Computed values

TaK3SeTe3 [R3m], +0.5% uniaxial strain along [0001]
functional: DFT (PBEsol)
conduction-band effective mass: 0.94 mₑ

Pb5Se4Te [P-3m1]
functional: MVS
conduction-band effective mass: 0.71 mₑ

α-KrF2, at 2 GPa
functional: r²SCAN+rVV10
conduction-band effective mass: 0.94 mₑ

In2MgSe4 [P-42m]
functional: DFT (r2SCAN)
conduction-band effective mass: 0.17 mₑ

BaYSe2F [P4/mmm]
functional: GLLB-SC
conduction-band effective mass: 0.37 mₑ

PbGa2BaO6 [R-3]
functional: hybrid DFT (HSE06)
conduction-band effective mass: 0.38 mₑ

AlGa2B2As5 [Imm2]
functional: DFT (PBEsol)
conduction-band effective mass: 0.33 mₑ

LiH4PCO3 [P21/c], +2.4% uniaxial strain along [010], other dimensions held
functional: r²SCAN+D3(BJ)-ATM
conduction-band effective mass: 0.62 mₑ

MoCaO4 [I41/a], at 16 GPa
functional: GLLB-SC
conduction-band effective mass: 4.16 mₑ

TiMgO3 [R32], R32 order with 12% unlike pairs
functional: DFT (PBEsol)
remark: doubtful
conduction-band effective mass: 3.38 mₑ

Zn3Se2Te [P31m]
functional: DFT (r2SCAN)
conduction-band effective mass: 0.13 mₑ

chalcopyrite GaCuS2 [I-42d]
functional: DFT (PBEsol)
conduction-band effective mass: 0.12 mₑ
measured: electron mass = 0.13 m_e (phase-shift-difference)